First-principles data

At the r2SCAN+U level, Bi2Cu5B4O14 (space group P-1) shows a bulk elastic modulus of 67 GPa.
At the r2SCAN level, Co₂CaH₆ (space group P6/mmm) shows an enthalpy of formation of -0.23 eV atom⁻¹.
At the r2SCAN+U level, VAlCe₂O₆ (space group P2₁/c) shows a volume per atom of 11.4 Å^3/atom.
According to r2SCAN, Zn₃PdSc₄ (space group Im3̄m) has a volume per atom of 18.3 Å^3/atom.
At the r2SCAN+rVV10 level, ZrP₂Se₆ (space group R3) shows a volume per atom of 27.1 Å^3/atom.
According to r2SCAN+DMFT at 600 K with no U on the anions and a fixed double counting, popovite (Cu₅O₁₀As₂) (double counting: fixed, bands: r2scan, kelvin: 600) has a magnetic-ion contribution to the states at the poorer edge of the DMFT gap (0 if there is no gap or a wide band sets it) of 0.00 %.
According to r2SCAN with spin-orbit coupling, self-consistent, Al₃Fe₈ (space group R3̄m) has a magnetic anisotropy constant K (r²SCAN, self-consistent) of 0.65 MJ/m³ and a self-consistent r2SCAN magnetic anisotropy energy per magnetic atom of 0.068 meV.
According to r2SCAN+U, Mn₁₀LiO₂₀ (space group C2/c) has a volume per atom of 10.8 Å^3/atom.
At the the relaxation of a second structure type (r2SCAN) level, half-Heusler SnAuSc (space group F4̄3m) shows an E_g (DFT, ZrBeSi-type) of 0.00 eV.
At the r2SCAN level, Ti₂CN (space group R3̄m) shows an enthalpy of formation of -1.50 eV atom⁻¹.
At the r2SCAN+U level, Mn₂Rb₃F₇ (space group I4/mmm) shows a largest local moment of 4.24 μB, a spontaneous magnetization of 0.00 T and an energy change from FM to the most stable non-FM ordering of -24 meV per magnetic atom.
According to QSGW with the vertex, In₂AgSbTe₂ (space group I4̄m2) has a bandgap E_g (QSGW + vertex) of 0.62 eV and an E_g^dir (QSGW + vertex) of 0.62 eV.
According to r2SCAN+DMFT at 600 K with a fixed double counting, CuMnZr₄ (space group I422) (double counting: fixed, bands: r2scan, kelvin: 600) has a magnetic-ion contribution to the states at the poorer edge of the DMFT gap (0 if there is no gap or a wide band sets it) of 0.00 % and an average long-lived magnetic moment of the Mn atoms from DMFT of 1.33 μB.
At the r2SCAN+rVV10 level, SrRbCl₃ (0001) (space group R3̄) shows an E_surf of 0.21 J/m².
According to r2SCAN, the (100) surface of Co3Al2Sn2 (space group Immm) has a workfunction of 4.64 eV.
According to r2SCAN, YNiH3 (space group Cmcm) has a largest local moment of 0.64 μB, a spontaneous magnetization of 0.20 T, an absolute value of the spin polarization at E_F of 33 % and an energy change from FM to the most stable non-FM ordering of 5 meV per magnetic atom.